First-principles data

crystal; symmetry; case; functional; remark; result
2H-NbS₂; -; -; LDA (VWN); -; density of states within about 0.2 eV of the Fermi energy 0.923 states/eV per atom
RhCu; Pm-3m; -; HSE06 hybrid DFT; -; "density of states within about 0.2 eV of the Fermi energy 0.423 states/eV per atom; spin polarization near the Fermi level -67.65 %; highest spin magnetic moment among all atomic sites 1.142 μB"
tetragonal Co₅Al₄; No. 139; -; DFT (PBEsol); -; "density of states within about 0.2 eV of the Fermi energy 1.088 states/eV per atom; spin polarization near the Fermi level -44.17 %; highest spin magnetic moment among all atomic sites 0.645 μB; MAE per atom (> 0 for easy axis) -0.049 meV/atom; MCA energy density (+ easy axis, − easy plane) -0.663 MJ/m³; orbital part of the moment on the most strongly magnetic element 0.033 μB"
orthorhombic Ru₂V₂CN₃; No. 65; -; r2SCAN meta-GGA; -; density of states within about 0.2 eV of the Fermi energy 0.728 states/eV per atom
Ta3Ti2W3; Immm; -1.6% uniaxial strain along [001]; BLYP; -; density of states within about 0.2 eV of the Fermi energy 1.094 states/eV per atom
orthorhombic Ti₂Ru₇; No. 69; -; HSE06 hybrid DFT; -; density of states within about 0.2 eV of the Fermi energy 0.896 states/eV per atom
orthorhombic TaV₂C; No. 63; -; WC; -; density of states within about 0.2 eV of the Fermi energy 0.443 states/eV per atom
tetragonal Nb₅Cd₂; No. 139; -; WC; -; density of states within about 0.2 eV of the Fermi energy 0.853 states/eV per atom
orthorhombic Ru₃Ir₄Co; No. 38; uniaxial strain ∥ [100]: +3%, transverse dimensions constant; DFT (PBEsol); -; "density of states within about 0.2 eV of the Fermi energy 1.127 states/eV per atom; strain-induced change in total energy 20.57 meV/atom; σ_uniaxial (tensile > 0) 15.79 GPa"
trigonal Hf₂Zr₃N₄; No. 164; -; TM; doubtful; density of states within about 0.2 eV of the Fermi energy 0.439 states/eV per atom
tetragonal Hf₂Ge; No. 140; +0.8% equibiaxial strain in (110); HISS+SOC; doubtful; density of states within about 0.2 eV of the Fermi energy 0.340 states/eV per atom
hexagonal LaAu₅; No. 191; -; HSE06 hybrid DFT; -; density of states within about 0.2 eV of the Fermi energy 0.392 states/eV per atom
Sc2Ir3Pb2; R3m; on the lattice of Sc2Ir3Sn2; PBEsol+SOC; -; density of states within about 0.2 eV of the Fermi energy 0.373 states/eV per atom
monoclinic Au₂MnF₆; No. 12; -; MGGAC; -; "density of states within about 0.2 eV of the Fermi energy 0.170 states/eV per atom; spin polarization near the Fermi level 99.85 %; highest spin magnetic moment among all atomic sites 3.245 μB"
rhombohedral Fe₂Co₅; No. 166; at the lattice parameters of Ru₂Co₅; DFT (PBEsol); -; "density of states within about 0.2 eV of the Fermi energy 1.155 states/eV per atom; spin polarization near the Fermi level -68.62 %; highest spin magnetic moment among all atomic sites 2.547 μB"
orthorhombic VRuNiPt; No. 47; -; r2SCAN meta-GGA; -; "density of states within about 0.2 eV of the Fermi energy 0.943 states/eV per atom; average electron speed at the Fermi level 2.772 10⁵ m/s"